First-principles data

Compound	Space group	Case	Functional	Remark	Result
Ca₂La₂MgO₁₂Ti₃	P1	-	r2SCAN	signs depend on the cell's orientation	d33 coefficient for second-harmonic generation -0.48 pm/V; d16 coefficient for second-harmonic generation -0.44 pm/V; d14 coefficient for second-harmonic generation 0.26 pm/V; d12 coefficient for second-harmonic generation 0.06 pm/V
tetradymite-type Hf₂PTe₂	R-3m	-	r2SCAN	-	phonon energy ħω below which 50% of the resistivity ρ(77 K) arises 10 meV
O₄PdV	I4₁md	-	r²SCAN+U	without LO-TO splitting	top zone-centre optical mode 743 cm⁻¹
hafnium(III) iodide (HfI₃)	P6₃/mcm	-	PBEsol + spin-orbit coupling	-	electrical resistivity along the a axis at 300 K 390 μΩ·cm; c-axis resistivity at 300 K 70 μΩ·cm
Cu₂LaO₂Se₂Y	P4mm	p-type conduction	HSE06 + spin-orbit coupling	-	maximum power factor divided by relaxation time at 300 K 7.6 ×10¹⁰ W/(m K² s); maximum power factor divided by relaxation time at 600 K 23 ×10¹⁰ W/(m K² s); maximum power factor divided by relaxation time at 900 K 38 ×10¹⁰ W/(m K² s)
Ba2Mg2CuP3	P63/mmc	at 300 K	r2SCAN	-	κ_L 2.8 W/mK; lattice thermal conductivity without isotope scattering 2.9 W/mK; lattice thermal conductivity of a polycrystal with 100 nm grains 2.1 W/mK; lattice heat diffusivity 1.8 mm²/s; volumetric heat capacity at constant volume 1.57 MJ/(m³ K); heat-capacity-weighted mean anharmonic linewidth relative to frequency (%) 2.2
C₃H₁₁AlOSi	C2/c	p-type conduction	HSE06 + spin-orbit coupling	The holes are so heavy that they may hop rather than move in bands, which the calculation assumes	thermopower S with 1e+18 carriers/cm³ at 300 K 721 μV/K; thermopower S with 1e+19 carriers/cm³ at 300 K 523 μV/K; thermopower S with 1e+20 carriers/cm³ at 300 K 323 μV/K; thermopower S with 1e+21 carriers/cm³ at 300 K 114 μV/K
ScRh3C	Pm-3m	-	r2SCAN	-	centroid of the phonon DOS 226 cm⁻¹; Debye temperature θ_D from the average phonon frequency 434 K; width of the largest phonon bandgap 40 cm⁻¹; energy of zero-point lattice vibrations 42.0 meV/atom; isochoric specific heat capacity (298 K) 0.301 J/g·K
Al₂AsBi	I-42d	-	r²SCAN+rVV10	-	mean on-site force constant Φ_ii of Al 136 N/m; mean on-site force constant Φ_ii of Bi 140 N/m; mean on-site force constant Φ_ii of As 160 N/m
spinel magnesium thioindate	-	-	r2SCAN	-	largest ω_LO among the polar modes 376 cm⁻¹
chalcopyrite zinc tin diarsenide	I-42d	-	r2SCAN	-	temperature derivative of the conduction band minimum energy at 300 K without thermal expansion -0.07 meV/K; ZPR_c at fixed lattice constants -8 meV; phonon-induced CBM shift at T = 300 K in a fixed cell -25 meV
Ba₂S₄SnSr	Imma	-	r²SCAN+rVV10	has imaginary modes; without LO-TO splitting	top zone-centre optical mode 244 cm⁻¹